First-principles data

r2SCAN gives H_O in the a-HfO2/a-SiO2 stack between TiN(001) contacts with 1.7 excess O per nm² (z = 2.1 Å from the electrode's outer plane, interface 2 (with amorphous SiO2), 1 Si + 1 Ti coordination, 8.6×10¹³ cm⁻²) (remark: one site in one model; not checked against measurements) a formation energy at the electrode's Fermi level (against H2 molecules and O2 molecules) of 4.36 eV. LAK predicts that Al on Hf's site in a stack of monoclinic HfO2(001) between TiN(111) electrodes (in the m-HfO2 dielectric, 7.5 Å from the terminating plane of the electrode at interface 2, first shell of 7 O, density per area 6.3×10¹³ cm⁻²) (remark: one site in one model; not checked against measurements) has a formation energy at the electrode's Fermi level (against fcc Al and hcp Hf) of 1.68 eV. r2SCAN gives Cl replacing O in the TiN(001) / a-ZrO2 / TiN(001) stack with 5.2 O atoms per nm² in excess (interface 1, 2.1 Å from the electrode's outermost plane, site bonded to 1 Ti and 2 Zr, 8.6×10¹³ /cm²) (remark: one site in one model; includes a wider rearrangement of the stack; not checked against measurements) a formation energy at the electrode's Fermi level (against Cl2 molecules and O2 molecules) of 3.15 eV. r2SCAN predicts that an O vacancy in a stack of monoclinic HfO2(010) sandwiched between Mo(110) electrodes (in the m-HfO2 dielectric, 4.1 Å from the terminating plane of the electrode at interface 2, first shell of 4 Hf, density per area 9.4×10¹³ cm⁻²) (remark: one site in one model; only metastable here; not checked against measurements) has a formation energy at the electrode's Fermi level (against O2 molecules) of 6.48 eV, a scavenging energy to move this site's O into the electrode (negative if favourable) (between the electrode's inner atoms) of 5.70 eV and an energy to move this site's O to the nearer interface (negative if favourable) of 1.55 eV. PBEsol gives H replacing O in the TiN(001) / a-Ta2O5 / TiN(001) stack with 5.2 O atoms per nm² in excess (interface 1, 2.3 Å from the electrode's outermost plane, site bonded to 1 Ta and 1 Ti, 8.6×10¹³ /cm²) (remark: one site in one model; the defect moves or rebonds away from this site; includes a wider rearrangement of the stack; not checked against measurements) a formation energy at the electrode's Fermi level (against H2 molecules and O2 molecules) of 3.32 eV.